Computed values

1. InAl3P4 (Cm, #8), (010) surface, film thickness 5.9 Å: PBEsol surface energy 0.87 J m-2
2. RuRhZnSn (F-43m, #216), (110) surface, film thickness 8.7 Å: r2SCAN+rVV10 surface energy 2.02 J m-2
3. HgZn3S4 (P3m1, #156), (11-20) surface, film thickness 7.7 Å: HSE06 surface energy 0.31 J m-2
4. Sr2BiF2 (I4/mmm), (101) surface, 3.9 Å film: r2SCAN surface energy 0.59 J m-2
5. TiIr4Al5 (P4/mmm, #123), (110) surface, film thickness 8.3 Å: r2SCAN+SOC (remark: doubtful: it includes the strain energy of another functional's geometry) surface energy 2.11 J m-2
6. LaTa2Ru3 (P4/mmm, #123), (110) surface, film thickness 4.4 Å: r2SCAN+SOC (remark: doubtful: it includes the strain energy of another functional's geometry) surface energy 1.88 J m-2
7. Tl2Cu2HfS4 (C2/m, #12), (010) surface, film thickness 3.7 Å: LDA (remark: doubtful: it includes the strain energy of another functional's geometry) surface energy 0.54 J m-2
8. Ca3RhCu (Pmmn), (001) surface, 19.4 Å film: PET-OMat-S (machine-learned potential) surface energy 0.54 J m-2
9. Zr3Ti2N5 (Immm, #71), (010) surface, film thickness 4.4 Å: HSE12s (remark: doubtful: it includes the strain energy of another functional's geometry) surface energy 1.55 J m-2
10. Mg2YPd4Al (R-3m, #166), (11-20) surface, film thickness 6.8 Å: r2SCAN+D3(BJ) (remark: doubtful: it includes the strain energy of another functional's geometry) surface energy 1.47 J m-2
11. SrMg2Ag (Cmcm), (001) surface, 4.2 Å film: PET-OMAD-S (machine-learned potential) surface energy 0.72 J m-2
12. Ni2CuIn (I4/mmm, #139), (100) surface, film thickness 7.7 Å: PBEsol surface energy 1.74 J m-2
13. Mg2PdSn2 (I41/amd), (001) surface, 9.8 Å film: r2SCAN+rVV10 (remark: doubtful: it includes the strain energy of another functional's geometry) surface energy 0.92 J m-2
14. SrMgZn (P4/nmm), (101) surface, 7.9 Å film: HSE06 (remark: doubtful: it includes the strain energy of another functional's geometry) surface energy 0.70 J m-2
15. SrNiO3 (P63mc), (10-10) surface, 13.9 Å film: HSE06 surface energy 0.63 J m-2
16. Nb5Co (Cmmm, #65), (100) surface, film thickness 9.1 Å: PBEsol surface energy 2.40 J m-2